With r²SCAN+rVV10, we obtain for the (11-21) surface of SnS$_2$ (tin(IV) sulfide) (P6$_3$/mmc, #194) (remark: perhaps lowered by a distortion) a specific surface energy of 0.3 J/m2.
Calculations on the (101) surface of HfFeP (Pnma) (no spin) with GGA-PBEsol yield a specific surface energy of 2.4 J/m2.
With r²SCAN, we obtain for the (110) surface of La4Mn3AlSi4B12 (C222) a specific surface energy of 1.5 J/m2.
Calculations on the (001) surface of CaCo$_3$O$_6$ (Cmcm, #63) with r²SCAN yield a specific surface energy of 1.2 J/m2.
With r²SCAN, we obtain for the (001) surface of TiNb$_4$Te$_2$S$_6$ (P-1, #2) a specific surface energy of 0.6 J/m2.
With r²SCAN, we obtain for the (107) surface of Co$_3$NiPt$_5$ (I4mm, #107) a specific surface energy of 1.9 J/m2.
Calculations on the (10-12) surface of Cr$_2$Ru$_3$Al (P-3m1, #164) with GGA-PBEsol yield a specific surface energy of 2.7 J/m2.
Calculations on the (321) surface of Fe$_3$Si (triiron silicide) (Pm-3n, #223) with r²SCAN yield a specific surface energy of 2.2 J/m2.
With r²SCAN, we obtain for the (110) surface of Zn2Co3MoS8 (P-43m) (no spin) (remark: may be polar) a specific surface energy of 1.0 J/m2.
Calculations on the (001) surface of VCr3Ru4Pt3Be3 (P4mm) with r²SCAN yield a specific surface energy of 2.3 J/m2.
Calculations on the (111) surface of Ta$_2$Os$_3$IrAl$_2$ (Pn-3m, #224) with r²SCAN yield a specific surface energy of 2.8 J/m2.
With GGA-PBEsol, we obtain for the (170) surface of LuFeGe2 (Cmcm) (no spin) a specific surface energy of 1.2 J/m2.
Calculations on the (10-14) surface of Hg$_3$CdO$_4$ (R-3m, #166) with r²SCAN+rVV10 yield a specific surface energy of 0.5 J/m2.
With r²SCAN, we obtain for the (201) surface of FeSi$_2$ (iron disilicide) (Pnma, #62) (spin-paired calculation) a specific surface energy of 1.9 J/m2.
With r²SCAN, we obtain for the (101) surface of Cu$_3$GaIr$_4$Os$_2$Ta$_2$S$_{16}$ (I-42m, #121) (remark: may be polar) a specific surface energy of 0.8 J/m2.
Calculations on the (21-30) surface of β-trisilicon tetranitride (P6$_3$/m, #176) with r²SCAN yield a specific surface energy of 2.4 J/m2. Experimentally, Si3N4 (phase not stated) has a mean surface energy of 1.8 J/m² (powder, clean, not oxidised).
Calculations on the (010) surface of Mn$_2$Ir (Cmcm, #63) with r²SCAN yield a specific surface energy of 2.3 J/m2.
Calculations on the (02-21) surface of NiIr (R-3m, #166) with r²SCAN yield a specific surface energy of 2.6 J/m2.
Calculations on the (0001) surface of Co3Ni3C (P31m) with GGA-PBEsol yield a specific surface energy of 2.3 J/m2.
With r²SCAN, we obtain for the (11-21) surface of hexagonal dinickel phosphide (spin-paired calculation) a specific surface energy of 1.1 J/m2.
With r²SCAN, we obtain for the (10-13) surface of Ti$_3$W$_2$B$_4$C$_3$ (P-6m2, #187) a specific surface energy of 3.1 J/m2.
With r²SCAN, we obtain for the (01-12) surface of CaGaBr$_3$ (R-3c, #167) (remark: perhaps lowered by a distortion) a specific surface energy of 0.2 J/m2.
With r²SCAN+rVV10, we obtain for the (101) surface of MgSb$_2$S$_4$ (C2/m, #12) a specific surface energy of 0.3 J/m2.
With r²SCAN, we obtain for the (010) surface of Fe3Co3Ga2 (Pmmm) a specific surface energy of 2.1 J/m2.